Calculations on a ZrP2O6F2(0001) slab (P-3m1) (F termination above P) with r²SCAN+rVV10 yield a calculated forbidden gap width at the crystal surface of 4.80 eV.

With r²SCAN, we obtain for an ordered In0.25Ga1.75O3(100) slab (P-1) (O termination above Ga, O and Ga) a calculated forbidden gap width at the crystal surface of 1.91 eV.

Calculations on the (010) surface of Y2SiO4(CO3) (P-1) (ending in O (out of OC) over C (out of OC) and O) with r²SCAN yield a calculated forbidden gap width at the crystal surface of 4.33 eV.

Calculations on a Ba3V2O7(001) slab (I4/mmm) (BaO termination above VO2) with r²SCAN+U (remark: The ionisation energy lies outside the usual range, so it may be wrong) yield a calculated forbidden gap width at the crystal surface of 0.72 eV.

Calculations on a MnPtF6(0001) slab (R-3) (a half layer of Mn termination above 3 F) with r²SCAN+U yield a calculated forbidden gap width at the crystal surface of 1.84 eV.

With r²SCAN, we obtain for a (01-12)-oriented surface of tricalcium tungstate (Ca3WO6) (R-3) (CaO2 termination above Ca) a calculated forbidden gap width at the crystal surface of 3.81 eV.

Calculations on a tri-α-PbO2-type zinc tantalate(001) slab (2 O termination above O) with r²SCAN yield a calculated forbidden gap width at the crystal surface of 3.53 eV.

With r²SCAN+rVV10, we obtain for a (001)-oriented surface of molybdenum ditelluride (MoTe2) (Cmce) (Te termination above Mo, pattern: 2 of 2 that end so) a calculated forbidden gap width at the crystal surface of 0.99 eV.

With r²SCAN, we obtain for a C-type yttrium oxide(201) slab (O termination above Y, YO2, 2 O and O) a calculated forbidden gap width at the crystal surface of 2.88 eV.

With r²SCAN+rVV10, we obtain for a Cu2BeSiTe4(001) slab (I-42m) (a half layer of Cu termination above 2 Te) a calculated forbidden gap width at the crystal surface of 0.31 eV.

Calculations on a C22H24CuN4O4(111) slab (P-1) (a half layer of H termination above a half layer of H and H) with r²SCAN+rVV10 yield a calculated forbidden gap width at the crystal surface of 1.48 eV.

With r²SCAN+rVV10, we obtain for a Sr4As2O(103) slab (I4/mmm) (a half layer of Sr termination above As) a calculated forbidden gap width at the crystal surface of 0.80 eV.

Calculations on a TeSO5(001) slab (P-1) (O (out of SO) termination above O, O, S (out of SO) and O) with r²SCAN+rVV10 yield a calculated forbidden gap width at the crystal surface of 2.90 eV.

Calculations on a (100)-oriented surface of magnesium tetraborate (MgB4O7) (Cmcm) (O termination above B) with r²SCAN yield a calculated forbidden gap width at the crystal surface of 5.90 eV.

With r²SCAN, we obtain for the (10-12) surface of Li2CeP2 (P-3m1) (ending in P over Li) a calculated forbidden gap width at the crystal surface of 0.92 eV.

With r²SCAN+U, we obtain for the (001) surface of Nd2Co(SO4)2(TeO3)2 (P-1) (ending in half a plane of Co over O) (remark: 4f levels left out) a calculated forbidden gap width at the crystal surface of 2.65 eV.

Calculations on a B-type gadolinium oxide(100) slab (a half layer of O termination above GdO) with r²SCAN yield a calculated forbidden gap width at the crystal surface of 3.62 eV.

Calculations on a (001)-oriented surface of cesium bis(fluorosulfonyl)imide (CsNS2O4F2) (P21/c) (F termination above O) with r²SCAN yield a calculated forbidden gap width at the crystal surface of 6.56 eV.

With r²SCAN, we obtain for a BaCu2Si2O7(001) slab (Pnma) (2 O termination above 2 Cu) a calculated forbidden gap width at the crystal surface of 1.14 eV.

With r²SCAN+U, we obtain for a Rb8Fe2O7(100) slab (P21/c) (O termination above Rb) a calculated forbidden gap width at the crystal surface of 0.59 eV.

Calculations on a (110)-oriented surface of praseodymium metaphosphate (PrP3O9) (C2221) (PrO termination above 2 O) with r²SCAN (remark: 4f levels left out) yield a calculated forbidden gap width at the crystal surface of 5.24 eV.

With r²SCAN, we obtain for the (001) surface of LiDyP4O12 (C2/c) (ending in half a plane of O over O, half a plane of O and P) (remark: 4f levels left out) a calculated forbidden gap width at the crystal surface of 5.14 eV.

With r²SCAN, we obtain for a 4H-germanium(0001) slab (Ge termination above Ge, pattern: 2 of 2 that end so) a calculated forbidden gap width at the crystal surface of 0.00 eV.

Calculations on a (100)-oriented surface of barium hexathiohypodiphosphate (Ba2P2S6) (P21/c) (S termination above S and Ba) with r²SCAN+rVV10 yield a calculated forbidden gap width at the crystal surface of 3.42 eV.